First-principles data

| Formula | Space group | Theory | Remark | Result |
|---|---|---|---|---|
| La2Pd2SbP | P-6m2 | DFT (r2SCAN) | metallic, and in good metals electrons carry most of the heat | ratio of bulk to shear moduli (K/G) 2.70; P-wave velocity VP 4.28 km/s; speed of sound (transverse waves) 2.13 km/s; mean acoustic wave velocity 2.39 km/s; Debye temperature θD 249 K; amorphous limit of the lattice thermal conductivity 0.58 W/(m K) |
| Tl3Cd2SbO6 | #12 | DFT (r2SCAN) | - | conduction-band effective mass at 12° from the a axis 0.17 m_0; electron effective mass along a direction 12° from the reciprocal axis c* 0.34 m_0; effective electron mass in the b direction 0.45 m_0 |
| CsKNa2Se2 | P4mm | r²SCAN+rVV10 shifted to the HSE06 gap | - | long-wavelength limit of the optical refractive index n∞ 1.96; high-frequency dielectric constant 3.83; refractive index at 589 nm 2.06; birefringence in the long-wavelength limit 0.024; refractive-index anisotropy at 589 nm 0.027; V-number 12 |
| CaRuSn2 | Cmcm | DFT (r2SCAN) | - | electron occupation of the 4d subshell per ruthenium atom 7.7; DOS-weighted average of E − EF over occupied Ru 4d states -1.81 eV; electron occupation of the 5s subshell per tin atom 1.5; DOS-weighted average of E − EF over occupied Sn 5s states -7.57 eV; electron occupation of the 5p subshell per tin atom 2.9; DOS-weighted average of E − EF over occupied Sn 5p states -2.90 eV |